Simulation summary

PBEsol gives orthorhombic ordered Mg0.5Cd0.25Zn0.25O [No. 25] an electron band mass of 0.24 m_e.